First-principles data

An O atom (bonded to 1 In and 2 Zn at 1.88 to 2.04 Å) in amorphous ternary oxide containing indium and zinc in a mole ratio of 1 to 1 (defect-free, quenched sample 5) was studied in r2SCAN with semicore states (remark: such values missed their lab check; a learned potential made the glass), where its C_Q (e²qQ/h) of ¹⁷O equals 3.51 MHz.